Calculated properties

With r²SCAN+rVV10, we obtain for ordered Mg0.75Hg0.25Se in Pmn2_1 a volume of 26.7 Å³ per atom. Calculations on the (110) face of scandium iridium silicide Sc5Ir4Si10 in P4/mbm with r2SCAN meta-GGA (remark: on (110), with the saddle 0.08 eV below the gas) yield a barrier to splitting gaseous H2 in r2SCAN of 0 eV. With r²SCANh, we obtain for Ag15CuB16O32 in P1 a volume of 14.2 Å³ per atom. With r2SCAN meta-GGA, we obtain for the (10-12) face of intermetallic Hf2TiW3 in P6_3/mmc a work function of 3.85 eV.